Simulation summary

Y2Ni3AuSi4 (space group P-4m2) / DFT (r2SCAN) / main component V$_{zz}$ of the EFG tensor at Au -5.85 ×10²¹ V/m² / EFG asymmetry (Au) 0.00 / magnitude of e²qQ/h at the Au site 77.4 MHz / highest ν$_{NQR}$(Au) 38.7 MHz
tetragonal CaHfNbIr$_2$ (space group I-4m2) / DFT (r2SCAN) / main component V$_{zz}$ of the EFG tensor at Hf 27.3 ×10²¹ V/m²
orthorhombic CaAuGa$_4$ (space group Cmcm) / DFT (r2SCAN) / main component V$_{zz}$ of the EFG tensor at Au 4.62 ×10²¹ V/m² / EFG asymmetry (Au) 0.09
tetragonal PdAuZnAl (space group P4mm) / DFT (r2SCAN) / main component V$_{zz}$ of the EFG tensor at Au -5.19 ×10²¹ V/m² / EFG asymmetry (Au) 0.00
orthorhombic Pd$_3$AuGa$_2$ (space group Ibam) / DFT (r2SCAN) / main component V$_{zz}$ of the EFG tensor at Au 13.9 ×10²¹ V/m² / EFG asymmetry (Au) 0.36 / magnitude of e²qQ/h at the Au site 184 MHz / highest ν$_{NQR}$(Au) 94.2 MHz
orthorhombic V$_2$RuIr (space group Cmcm) / DFT (r2SCAN) / main component V$_{zz}$ of the EFG tensor at Ir 4.33 ×10²¹ V/m² / EFG asymmetry (Ir) 0.60 / magnitude of e²qQ/h at the Ir site 85.4 MHz / highest ν$_{NQR}$(Ir) 45.2 MHz
orthorhombic La$_3$PtSi$_3$ (space group Imm2) / DFT (r2SCAN) / main component V$_{zz}$ of the EFG tensor at Pt 46.6 ×10²¹ V/m² / EFG asymmetry (Pt) 0.00
hexagonal La$_3$Pt$_2$In$_3$ (space group P-62m) / DFT (r2SCAN) / main component V$_{zz}$ of the EFG tensor at Pt 31.2 ×10²¹ V/m² / EFG asymmetry (Pt) 0.00